First-principles data

olivine-type beryllium aluminate, neutral O monovacancy, O-rich by DFT-r2SCAN -> defect formation energy 7.49 eV
hexagonal CeB2 (space group #191), (20-21) slab by DFT-r2SCAN -> surface energy 1.90 J m-2
orthorhombic Be2ZnMgTe4 (space group #20) by r²SCAN+rVV10 -> volume per atom 27.4 Å^3/atom
CsCl-type ZnPd by DFT-r2SCAN -> ρ 10.25 g/cm³, cohesion energy 3.37 eV atom⁻¹, total density of states (TDOS) at EF 0.387 per eV per atom